Computed values

Compound  Space group  Functional  Remark  γ_surf [J m-2]
Cs6CdBr6Cl2(110) surface  Fm-3m  r2SCAN+rVV10  perhaps lowered by a distortion  0.2
TiMo2Mn2Ru4Zn2Sb(101) surface  I4/mmm  r²SCAN  -  2.1
NbV2Mn6(100) surface  Fmmm  r²SCAN  -  1.9
BaMnO2(011) surface  Imma  r²SCAN  -  0.8
Nb3Mn3AlSi2(0001) surface  P-62m  r²SCAN  -  2.2